First-principles data

amorphous In-Zn-O with In:Zn = 1:2, Zn atom (neighbours O at 1.89, 1.92, 1.99 and 2.03 Å; nearest metal Zn at 2.68 Å; 2.38 Å from the defect) at interstitial H (charge +1; as a hydroxyl; nearest metals Zn at 2.4 Å, Zn at 2.4 Å, Zn at 2.5 Å, Zn at 2.6 Å and In at 2.6 Å) by r²SCAN ΔSCF (remark: not checked against measurements; a learned potential made the glass; without the cell's charged background, about 0.2 eV higher per unit of positive charge) -> Zn 2p core-level shift (CLS) from the mean Zn binding energy in the pristine film 0.45 eV
amorphous SiO$_2$ film on amorphous InGaZnO$_4$, Zn atom (bonded to 4 O at 1.95 to 2.19 Å and 1 Cl at 2.38 Å; bonded to the added Cl; 2.2 Å into the amorphous InGaZnO4 from the interface) at an O vacancy with added Cl (charge +1; 3.3 Å into the amorphous InGaZnO4 from the interface) in a stack by HSE06 ΔSCF (remark: atoms' shifts narrowly missed their lab check; one small model of the interface; includes a wider rearrangement of the stack) -> Zn 2p core-level shift with respect to the mean binding energy in the interior of a-InGaZnO$_4$ without the defect 0.69 eV
amorphous In-Ga-Zn-O (In:Ga:Zn = 1:1:4), nearest metal to an H on metal at interstitial H (charge -1) by LAK ΔSCF on r²SCAN geometries (remark: not checked against measurements; a learned potential made the glass; without the cell's charged background, about 0.2 eV higher per unit of positive charge; some sites include a lasting rearrangement of the glass; most sites probably have a lower form) -> Zn 2p XPS binding energy shift from the zinc average of the defect-free film, mean of the 14 sites coordinated to 3 O and 1 H 0.12 eV, Zn 2p XPS binding energy shift from the zinc average of the defect-free film, mean of the 3 sites coordinated to 4 O and 1 H 0.02 eV
amorphous In-Zn oxide (In:Zn = 2:1), Zn atom (with a share of the trapped electrons; neighbours O at 1.90, 2.07 and 2.13 Å; nearest metal In at 2.56 Å; 3.78 Å from the defect) at interstitial H (charge -1; as a hydroxyl; nearest metals Zn at 2.5 Å, Zn at 2.7 Å, In at 2.7 Å, In at 3.0 Å and In at 3.0 Å) by r²SCAN ΔSCF (remark: not checked against measurements; a learned potential made the glass; the structure isn't a minimum in HSE06; it may ionize in a larger cell; metals trap two of the electrons, and in HSE06 such forms are almost never as stable as charge +1; includes a lasting rearrangement of the glass; without the cell's charged background, about 0.2 eV higher per unit of positive charge) -> Zn 2p core-level shift (CLS) from the mean Zn binding energy in the pristine film -0.06 eV
zinc-blende ZnSe, N$_{\mathrm{Se}}$, charge -1, atom: Zn with 1 N at 1.96 Å and 3 Se at 2.55 Å, 2.0 Å from the defect by r²SCAN ΔSCF (remark: such values missed their lab check, which had only other elements) -> E$_B$(Zn 2p) − E$_B$(Zn 2p, perfect crystal) -0.68 eV, initial-state Zn 2p binding-energy shift with respect to the pristine crystal -0.76 eV, core-hole screening component of the zinc 2p XPS chemical shift vs. the defect-free crystal 0.08 eV
amorphous Al2O3 on amorphous InGa3Zn2O8, Zn atom (bonded to 4 O at 1.88 to 2.22 Å; 2.3 Å from the defect's centre; 1.5 Å into the amorphous InGa3Zn2O8 from the interface) at interstitial H (charge +1; 0.9 Å into the amorphous InGa3Zn2O8 from the interface) in a stack by r²SCAN ΔSCF on HSE06 geometries (remark: atoms' shifts narrowly missed their lab check; one small model of the interface) -> Zn 2p core-level shift relative to the same atom in the defect-free structure 0.67 eV
amorphous In-Ga-Zn-O (In:Ga:Zn = 1:2:1), random atom, defect-free by LAK ΔSCF on r²SCAN geometries (remark: not checked against measurements; a learned potential made the glass) -> average Zn 2p chemical shift from the mean zinc binding energy in the defect-free film (16 sites) -0.03 eV, Zn 2p core-level binding energy shift relative to the Zn average in the defect-free film (minimum over 16 sites) -0.48 eV, Zn 2p core-level shift (CLS) from the mean Zn 2p BE of the defect-free film, maximum across 16 sites 0.63 eV, intersite spread in the chemical shift of the Zn 2p photoelectron binding energy (1σ, 16 sites) 0.29 eV, mean shift in Zn 2p core-electron binding energy (ΔCEBE) across the 12 sites whose first coordination shell is 4 O, measured from the Zn average in the defect-free film 0.02 eV, mean shift in Zn 2p core-electron binding energy (ΔCEBE) across the 3 sites whose first coordination shell is 5 O, measured from the Zn average in the defect-free film -0.25 eV
amorphous InGaZnO$_4$ quenched at 3 K/ps, Zn atom (with a share of the trapped electrons; neighbours O at 2.01, 2.07 and 2.07 Å; nearest metal Ga at 2.40 Å; 1.41 Å from the defect) at an O vacancy with one H 3.6 Å away (charge -1; as H on metal; the missing O was bonded to 2 In and 1 Zn; the metals nearest to the vacant site are Zn at 1.4 Å, Ga at 1.5 Å, In at 2.4 Å, Zn at 2.9 Å and Zn at 3.5 Å) by HSE06 ΔSCF on r²SCAN geometries (remark: not checked against measurements; a learned potential made the glass; metals trap two of the electrons, and in HSE06 such forms are almost never as stable as charge +1; without the cell's charged background, about 0.2 eV higher per unit of positive charge) -> Zn 2p core-level shift (CLS) from the mean Zn binding energy in the pristine film 0.03 eV
zinc-blende ZnS [No. 216], (V$_{\mathrm{S}}$–Na$_{\mathrm{Zn}}$) defect complex, charge -1, atom: Zn with 3 S at 2.36 to 2.45 Å, 2 Zn at 3.00 Å and 1 Na at 3.15 Å, 1.9 Å from the defect by HSE06 ΔSCF on r²SCAN geometries (remark: such values missed their lab check, which had only other elements) -> E$_B$(Zn 2p) − E$_B$(Zn 2p, perfect crystal) -0.22 eV
amorphous In-Zn oxide (In:Zn = 1:3), Zn atom (neighbours O at 2.01, 2.06, 2.10 and 2.25 Å; H at 1.63 Å; nearest metal Zn at 3.14 Å; 1.63 Å from the defect) at an O vacancy with one H 2.1 Å away (charge -1; as H on metal; the missing O was bonded to 2 In and 2 Zn; the metals nearest to the vacant site are Zn at 1.7 Å, In at 2.0 Å, Zn at 2.3 Å, In at 2.6 Å and Zn at 2.6 Å) by LAK ΔSCF on r²SCAN geometries (remark: not checked against measurements; a learned potential made the glass; it may ionize in a larger cell; metals trap two of the electrons, and in HSE06 such forms are almost never as stable as charge +1; without the cell's charged background, about 0.2 eV higher per unit of positive charge) -> Zn 2p core-level shift (CLS) from the mean Zn binding energy in the pristine film -0.23 eV
amorphous Ga-Zn-O with Ga:Zn = 1:2, Zn atom (with a share of the trapped electrons; neighbours O at 2.01, 2.04 and 2.08 Å; nearest metal Zn at 2.50 Å; 1.87 Å from the defect) at an O vacancy with one H 3.9 Å away (charge -1; as H on metal; the missing O was bonded to 4 Zn; the metals nearest to the vacant site are Zn at 1.6 Å, Zn at 1.8 Å, Zn at 1.9 Å, Zn at 2.1 Å and Zn at 2.9 Å) by r²SCAN ΔSCF (remark: not checked against measurements; a learned potential made the glass; it may ionize in a larger cell; metals trap two of the electrons, and in HSE06 such forms are almost never as stable as charge +1; without the cell's charged background, about 0.2 eV higher per unit of positive charge) -> Zn 2p core-level shift (CLS) from the mean Zn binding energy in the pristine film -0.27 eV
amorphous In-Ga-Zn-O (In:Ga:Zn = 1:3:6), Zn atom (with a share of the trapped electrons; neighbours O at 1.94, 1.94 and 2.37 Å; nearest metal Ga at 2.36 Å; 1.82 Å from the defect) at an O vacancy with one H 4.0 Å away (charge -1; as H on metal; the missing O was bonded to 2 Ga and 2 Zn; the metals nearest to the vacant site are Ga at 1.3 Å, Zn at 1.8 Å, Zn at 2.0 Å, Zn at 3.1 Å and Ga at 3.6 Å) by HSE06 ΔSCF on r²SCAN geometries (remark: not checked against measurements; a learned potential made the glass; metals trap two of the electrons, and in HSE06 such forms are almost never as stable as charge +1; includes a lasting rearrangement of the glass; without the cell's charged background, about 0.2 eV higher per unit of positive charge) -> Zn 2p core-level shift (CLS) from the mean Zn binding energy in the pristine film 0.33 eV
amorphous Ga-Zn-O with Ga:Zn = 2:1, Zn atom (with a share of the trapped electrons; neighbours O at 1.91, 1.93 and 2.45 Å; nearest metal Ga at 2.39 Å; 2.9 Å from the defect) at interstitial H (charge -1; as a hydroxyl; nearest metals Ga at 2.5 Å, Zn at 2.6 Å, Ga at 2.7 Å, Zn at 2.7 Å and Zn at 2.9 Å) by HSE06 ΔSCF on r²SCAN geometries (remark: not checked against measurements; a learned potential made the glass; metals trap two of the electrons; includes a lasting rearrangement of the glass; without the cell's charged background, about 0.2 eV higher per unit of positive charge) -> Zn 2p core-level shift (CLS) from the mean Zn binding energy in the pristine film -0.34 eV